DFT results

Ag at an interstitial site in GaInZnO4 (space group R3m) was studied in HSE (remark: a lower state may be missing; this method missed its lab check), where its lowest value of q among the stable charge states equals 0.00 e.
Within r²SCAN, an O vacancy near the interface of SiO2 on Si3N4 (4.1 Å from interface 2 in a-SiO2, coordinated by 2 Si) (remark: one site in one model; a metastable level in HSE06; not converged with the cell's size; the same calculation in HSE06 missed its lab check) is found to have an Et − Ev (0/-1), a-Si3N4 of 1.15 eV.
The recoil ejection of O from the surface of fluorinated α-Al2O3(0001), with 15.3 bridging F per nm² (single recoil event of 23.24 eV, O knocked outward at 0° to the surface normal, starting 2.07 Å below the highest atom, 4 O-Al bonds to the substrate, 1.37 nm² supercell at 0 K) was studied in r²SCAN molecular dynamics, where its m(O) within the atomic spheres at t = 3.28 fs equals 0.00 Bohr magnetons, its m(O) within the atomic spheres at t = 6.98 fs equals 0.00 Bohr magnetons, its m(O) within the atomic spheres at t = 11.73 fs equals 0.30 Bohr magnetons, its m(O) within the atomic spheres at t = 19.69 fs equals 0.89 Bohr magnetons, its m(O) within the atomic spheres at t = 29.88 fs equals 1.15 Bohr magnetons and its m(O) within the atomic spheres at t = 43.42 fs equals 1.38 Bohr magnetons.
Within HSE, a pair made of O at an interstitial site and Al incorporated on the Si sublattice in beta-Si3N4 (most stable configuration of each charge state) (remark: the supercell may bias an open shell's anisotropy; not checked against measurements) is found to have a formation energy change ΔE_form at the VBM for defect charge +1 and a -1.5% hydrostatic change in cell volume of 179 meV, a formation energy change ΔE_form at the VBM for defect charge +1 and a +1.5% hydrostatic change in cell volume of -180 meV, an E_form(ε_biax = +2%) − E_form(ε_biax = 0), (001) plane, q = +1, EF = EV of -483 meV, a strain-induced shift in formation energy for the lowest-energy defect orientation, uniaxial stress along [100], -1% strain, q = +1, EF = E_VBM of 64 meV and a strain-induced shift in formation energy for the lowest-energy defect orientation, uniaxial stress along [100], +1% strain, q = +1, EF = E_VBM of -69 meV.
Within RPBE//rev-vdW-DF2, CH2NH2* → CH2NH* + H* on Hf/N-terminated HfN(100) (remark: not checked against measurements; the program warned about an electronic state) is found to have a ΔE_rxn (species adsorbed separately) of -0.21 eV.
Within HSE06 on r²SCAN geometries, an O atom (bonded to 1 In and 3 Zn; to 2 In and 2 Zn without the defect; 3.06 Å from the defect) at an O vacancy holding one H (charge +1; as H on metal; the missing O was bonded to 1 In and 3 Zn; nearest metals Zn at 1.9 Å, Zn at 2.0 Å, Zn at 2.2 Å, In at 2.4 Å and Zn at 3.0 Å) in amorphous indium-zinc oxide (1:1 In:Zn) (remark: such values missed their lab check; a learned potential made the glass) is found to have a ¹⁷O C_Q of 2.05 MHz.
Within transition-state theory on r²SCAN+rVV10, the reaction RuCp2 → C10H9Ru* + H* (by C-H scission, with the H going to the surface's N; RuCp2 = bis(cyclopentadienyl)ruthenium) at a full inhibitor layer of aniline (bound by aniline → C6H6N* + ½ H2; 4.5 per nm²), less one molecule per cell, on TiN(100) (clean surface) (surface cell area 1.78 nm², p = 10 Pa) (remark: not checked against measurements; with estimated vibrations) is found to have a log10(A / s⁻¹) for the reaction from the adsorbed state at 250 °C of 12.8 and a log10[k(250 °C)/s⁻¹] for the adsorbed precursor state reacting of -9.6.
polar orthorhombic (Pca21) HfO2 ((111) thin film under +1% epitaxial strain, equal biaxial, single-domain, Cartesian 1 along the longest lattice vector, 3 along +P with fluorite as the zero of polarization) was studied in LDA (remark: not checked against measurements), where its C11 equals 406 GPa, its C22 equals 412 GPa, its C33 equals 400 GPa, its C23 equals 134 GPa, its C13 equals 123 GPa and its C12 equals 157 GPa.
Within harmonic transition-state theory on rev-vdW-DF2, the reaction H2O* + Cl* → HCl* + OH* on Ni-terminated δ-Ni2Si(100) (axes b < a < c) (remark: this method missed its lab check on barriers) is found to have a log10 of the backward rate constant in site⁻¹ s⁻¹ at 300 °C and unit coverages of 13.1.
Within ωB97M-V//r²SCAN+rVV10, the reaction [C4H9O3P]H* + RuCp2 → [C4H9O3P]Ru(C5H5)* + CpH (RuCp2 = bis(cyclopentadienyl)ruthenium) at a full inhibitor layer of butylphosphonic acid (bound by BuPO3H2 + OH* → PC4H10O3* + H2O; 3.4 per nm²), less one molecule per cell, on amorphous SiO2 surface with an OH density of 4.1 nm⁻² (1.45 nm² periodic slab model) (remark: not checked against measurements; one patch of a glass that a learned potential made; the slab has a lower form) is found to have a TS energy relative to separated reactants of 1.41 eV, a surface reaction barrier starting from the adsorbed state of 2.47 eV, an energy of the adsorbed products relative to the separated reactants of 0.16 eV and an overall energy change of reaction from isolated reactants to isolated products of 1.66 eV.
Pt incorporated on the C sublattice in 4H-SiC (4H, C(k) site, q = +2) was studied in r²SCAN, where its Pt-Si bond length (3 nearest Si atoms) equals 2.25 Å, its Pt–Si stretching force constant for the 3 nearest Si neighbors equals 13.7 eV/Å², its separation between platinum and its 4th closest neighboring silicon atom equals 2.33 Å and its spring constant along the line from platinum to the 4th closest silicon atom equals 10.0 eV/Å².
Within rev-vdW-DF2//r²SCAN+rVV10, the reaction O-H* + Hf(NMe2)4 → O-Hf(NMe2)3* + HNMe2 (Hf(NMe2)4 = tetrakis(dimethylamido)hafnium) at a full inhibitor layer of butanal (bound by butanal + H* → C4H9O*; 3.0 per nm²) on hydroxylated monoclinic ZrO2(-111) with 4.5 bridging OH nm⁻² (1.33 nm² periodic slab model) (remark: not checked against measurements; the separated products may be too high) is found to have an overall energy change of reaction from isolated reactants to isolated products of -0.62 eV.
Si(110), with one H on each top Si atom, after replacing 9.6 H per nm² by Br (1.25 nm² cell) was studied in RPBE//r²SCAN+rVV10 (remark: a rebuilt layer, which a real surface needn't reach; r2SCAN+rVV10 missed its lab check on level shifts), where its modification-induced vacuum level shift, measured against the potential deep inside the slab equals 0.88 eV.
Within optB88-vdW//rev-vdW-DF2, the surface reaction CH2CCHCH_ads → CHCHCCH_ads + H_ads on single-crystal Ru(10-15) (remark: not checked against measurements) is found to have a ΔE_rxn (species adsorbed separately) of -0.19 eV.
the gas-phase ion-pair formation e⁻ + BMe2F → BMe2⁺ + F⁻ + e⁻ was studied in ωB97M-V//ωB97X-D3(BJ) (remark: not checked against measurements), where its thermochemical threshold Eth(0 K) equals 9.89 eV.
Within r²SCAN on HSE06 geometries, interstitial F in bixbyite In2O3 (space group Ia-3) (charge 0, spin 1/2, about C1 symmetry, nucleus: In with 5 O at 2.11 to 2.21 Å and 1 F at 2.12 Å, 3.16 Å from the atom with the most spin) is found to have an indium-115 quadrupole coupling constant eQV_zz/h of 217 MHz and a Voronoi atomic spin population ρ of -0.002 electrons.
An In atom (bonded to 6 O; 3.48 Å from the defect) at interstitial H (charge -1; as H on metal; nearest metals In at 1.8 Å, Ga at 2.2 Å, Ga at 2.7 Å, Zn at 3.1 Å and In at 3.1 Å) in non-crystalline In–Ga–Zn oxide with [In]:[Ga]:[Zn] = 1:2:1 was studied in r²SCAN (remark: not checked against measurements; a learned potential made the glass; usually not the lowest form at this charge; without the cell's charged background, about 0.2 eV higher per unit of positive charge; with the core hole its sign may differ), where its initial-state contribution to the In 1s binding energy shift from the average over In atoms in the defect-free film equals 0.22 eV and its initial-state contribution to the In 1s binding energy shift, referenced to the same atom with no defect present equals -0.03 eV.
A surface Ti atom (bonded to 7 Si, and to Cl and Al of the adsorbate; 0.1 Å above the adsorbate-free surface's top heavy atom) beside reacted AlCl3 (inserted into a surface bond) on clean (001)-oriented C54 TiSi2 surface (surface coverage 0.64 nm⁻²) was studied in PBEsol ΔSCF on r²SCAN+rVV10 geometries (remark: its lab check passed, but had no case like this; the thin slab distorts; the surface is metastable, as it has a lower form; its calibration, in a metal, may not carry over; other products may be lower), where its binding energy of the Ti 2p3/2 photoemission line (zero at the Fermi level, calibrated using one measured line) equals 453.93 eV.
the reaction WF2* + H* → WF* + HF* on W(110) was studied in harmonic transition-state theory on r²SCAN+rVV10//rev-vdW-DF2 (remark: the same calculation in rev-vdW-DF2 missed its lab check on barriers; only an estimate, as no saddle converged), where its log10 of the forward rate constant in s⁻¹ at 200 °C, per site at unit coverages equals -8.8, its log10 of the forward rate constant in s⁻¹ at 300 °C, per site at unit coverages equals -4.8, its log10 of the forward rate constant in s⁻¹ at 400 °C, per site at unit coverages equals -2.0 and its log10 of the backward rate constant in site⁻¹ s⁻¹ at 300 °C and unit coverages equals 11.4.
aqueous [Ta(C10H12N2O8)(OH)(H2O)] (square antiprismatic, singlet, ligand bound by 2 amine N and 4 carboxyl O; ligand, in any protonation state: ethylenediaminetetraacetate) was studied in ωB97M-V/SMD//B3LYP-D4 with no outer waters, where its orbital energy of the HOMO equals -10.527 eV, its LUMO energy level (E_LUMO, potentially a diffuse state) equals -0.099 eV, its ΔE_solv (continuum model) equals -218.2 kJ mol⁻¹ and its net dipole moment equals 9.77 D.
Within r²SCAN, the complex of an interstitial B atom and a substitutional F_Cu defect in Cu (space group Fm-3m) (108-site supercell, pair distance 1.42 Å, no shared host neighbors, B coordinated to 4 Cu) (remark: not checked against measurements; the lone B has another site of nearly the same energy; the interaction reaches far, so further shells and periodic images may matter) is found to have an Eb (positive if bound) of 0.991 eV.
Within harmonic transition-state theory on optB88-vdW//rev-vdW-DF2, the surface reaction BHCl2_ads → BCl2_ads + H_ads on single-crystal Mo(110) (remark: the same calculation in rev-vdW-DF2 missed its lab check on barriers) is found to have a log10 of the forward rate constant in s⁻¹ at 200 °C of 9.0, a log10 of the forward rate constant in s⁻¹ at 300 °C of 9.8, a log10 of the forward rate constant in s⁻¹ at 400 °C of 10.4, a log10 of the backward rate constant in site⁻¹ s⁻¹ at 300 °C and unit coverages of 9.9 and a log10 of the reaction probability per incident gas molecule at 300 °C of 0.0.
Within PBEsol ΔSCF on r²SCAN+rVV10 geometries, a surface Mg atom (bonded to 5 O, and to O of the adsorbate; 0.1 Å above the adsorbate-free surface's top heavy atom; one of 2 alike) beside intact adsorbed MoO2Cl2 on pristine MgO (100) facet (surface coverage 0.71 nm⁻²) (remark: its lab check passed, but had no case like this; a bond of the surface opens) is found to have a XPS chemical shift of Mg 2p3/2 from the substrate component of 0.68 eV.
the reaction of adsorbed CoH(PF3)4 with adsorbed H to form adsorbed Co(PF3)4 and adsorbed H2 on the Si-terminated (111) facet of CoSi2 was studied in harmonic transition-state theory on RPBE//rev-vdW-DF2 (remark: probably too high; only an estimate, as no saddle converged), where its log10 of the forward rate constant in s⁻¹ at 200 °C, per site at unit coverages equals 2.8, its log10 of the forward rate constant in s⁻¹ at 300 °C, per site at unit coverages equals 5.2 and its log10 of the forward rate constant in s⁻¹ at 400 °C, per site at unit coverages equals 6.8.